three-step thermal ALD of Rh on the Rh(111) surface with sequential Rh(CH2CHCH2)(CO)2, NH3 and H2 exposures, doses: 10 Pa for 2 s then 100 Pa for 10 s then 100 Pa for 10 s, with 5 s purges by a mean-field microkinetic model on rev-vdW-DF2 (worse than guessing on published processes) (remark: this model missed its lab check; the model has no sink for the precursor's carbon, so any that stays limits growth; the precursor may go on decomposing, so the real window may end far lower; the film may be impure; the window has gaps) -> minimum temperature of the ALD window, scanned from 50 to 400 °C 100 °C